Simulation summary

An O atom (bonded to 1 Ga and 2 Zn; to 2 Ga and 2 Zn without the defect; 1.70 Å from the defect) at an O vacancy holding one H (charge +1; as H on metal; the missing O was bonded to 1 Ga and 2 Zn; nearest metals Ga at 1.9 Å, Zn at 2.1 Å, Zn at 2.2 Å, Zn at 3.0 Å and Ga at 3.0 Å) in amorphous InGaZnO4 with a low mass density of 5.24 g cm⁻³ was studied in DFT-r2SCAN (remark: not checked against measurements; a learned potential made the glass; includes a lasting rearrangement of the glass; without the cell's charged background, about 0.2 eV higher per unit of positive charge; with the core hole its sign may differ), where its initial-state O 1s binding-energy shift (relative to its element's mean in the defect-free film) equals -0.19 eV and its initial-state O 1s binding-energy shift (relative to the same atom without the defect) equals 0.18 eV.